Computed values

Compound  Space group  System  Method  Calculated energy gap [eV]
Sc2InAl3Mg3O12  #8  biaxially strained by +1.5% in the (001) plane  B3LYP  5.69